Simulation summary

formula  symmetry  case  theory  remark  result
Al1 Ga1 N2  No. 8  $\mathrm{Vac_{Ga}}$[0] (site 2 of 3), periodic cell with 24 atoms  GGA-PBEsol  -  calculated gap between filled and empty levels 0.000 eV
WMoS2Se2  P3m1  neutral S vacancy (next to 3 Mo), 24-atom cell  PBE+D3(BJ)  -  calculated gap between filled and empty levels 0.163 eV
Hg5 S4 Te1  No. 119  $\mathrm{P_{Te}}$, site fraction 1/5  LAK  doubtful: the moment doesn't fit the electron count, so bands are partly filled on this k-mesh  calculated gap between filled and empty levels 0.000 eV
AlSb  P3m1  Ti substituting for Al, 1 in 18  HSEsol  -  calculated gap between filled and empty levels 1.557 eV; net spin moment of the cell 1 μB; largest spin moment on one atom 0.919 μB